Simulation summary

formula, space group, case, theory, remark, result
cubic TiRe, No. 221, aluminum dissolved at low concentration, r²SCAN, it replaces Re; with a chemical potential of -0.52 eV for the replaced atom, solution energy E_sol (elemental solute reference) -1.01 eV
cubic Rh2CuGa(110) surface, No. 225, "outermost layer Rh2CuGa, subsurface Rh2CuGa", r²SCAN, -, tensile surface stress τ averaged over in-plane directions 2.8 N/m
h-BN, P63/mmc, Be on B's site next to C on B's site, HSE06, -, "pair binding energy ((Be_B-C_B)⁰ formed from Be_B⁻¹ + C_B⁺¹, > 0 is attractive) 1.45 eV; pair binding energy ((Be_B-C_B)⁻¹ formed from Be_B⁻¹ + C_B⁰, > 0 is attractive) 0.22 eV"
alpha-quartz-type gallium orthoarsenate, No. 152, "Cl at the O position, 6c position, (x, y, z) = (0.1, 0.7, 0.79), growth chemical potentials minimizing the defect's E_form", r2SCAN with HSE06 band edges, -, formation energy with the Fermi level at midgap 1.13 eV
cubic Sc2CuAu(111) surface, No. 225, "outermost layer Sc, subsurface Au", r²SCAN, -, work function φ 2.69 eV
VTeS, P3m1, -, r2SCAN+rVV10, -, overall nucleus-to-nucleus thickness of the 2D sheet 3.17 Å; bulk interlayer spacing 6.37 Å; nearest atom-pair distance across the interlayer gap 3.76 Å
CuAu-ordered copper indium sulfide, No. 115, "Cu vacancy defect, growth conditions giving the lowest defect formation energy", r2SCAN with HSE06 band edges, -, formation energy in the 0 charge state with the Fermi level at the valence band maximum 0.78 eV; formation energy in the -1 charge state with the Fermi level at the valence band maximum 0.84 eV
ScInO3, R-3, "Ho on In's site, in the growth that favours it most", r2SCAN with HSE06 band edges, -, formation energy with the Fermi level at midgap 0.18 eV
CaZr2TeO8, Cmmm, "O vacancy, site 4i at 0 0.32 0", DD-RSH-CAM, further charges may be stable, (0/+2) CTL above the VBM 4.10 eV; (0/+2) CTL below the CBM 1.36 eV
tetragonal Zr3TiO8, No. 121, "N at the O position, most favourable growth environment for this defect, position 8i, (x, y, z) = (0.22, 0.22, 0.41)", r2SCAN with HSE06 band edges, -, formation energy with the Fermi level at midgap 1.88 eV
trigonal Ta2N (ditantalum nitride), No. 162, sulfur dissolved at low concentration, r²SCAN, it replaces N; with a chemical potential of -3.08 eV for the replaced atom, solution energy E_sol (elemental solute reference) 0.25 eV
rhombohedral Ni3Tl2S2(0001) surface, No. 166, "outermost layer S, subsurface Ni3Tl", r²SCAN, -, work function φ 5.29 eV
tetragonal LaNiBN(110) surface, No. 129, "outermost layer Ni, subsurface LaBN", r²SCAN, -, work function φ 3.63 eV
monoclinic V2SeS3, No. 12, -, r2SCAN+rVV10, -, formation energy per atom -0.98 eV per atom
SrHgSn, P63mc, "(10-10) surface, ending in half a plane of Sr over HgSn", r²SCAN, -, γ_surf 0.84 J/m2
Li2HfF6, P-31m, S on F's site, DD-RSH-CAM, further charges may be stable, (+2/+3) CTL above the VBM 5.93 eV; (+2/+3) CTL below the CBM 8.19 eV; (+1/+2) CTL above the VBM 5.94 eV; (+1/+2) CTL below the CBM 8.18 eV; (0/+1) CTL above the VBM 7.05 eV; (0/+1) CTL below the CBM 7.07 eV